{"compound": "a shorted capacitor of wurtzite Al0.67Sc0.33N (0001) between Pt(111) electrodes", "system": "8 cation planes thick, ordered alloy with zigzag chains of the rarer cation, fcc Pt strained to fit the film, single domain, with In in place of all the outermost cations at its top interface, polarized toward the top interface, at the interface that the polarization points away from", "method": "r²SCAN+rVV10", "remark": "not checked against measurements", "areal density of Al(film)–Pt(electrode) contacts [per nm²]": 18.1, "min. contact length (film Al to electrode Pt) [Å]": 3.03, "interatomic distance averaged over Al(film)···Pt(electrode) contacts [Å]": 3.06}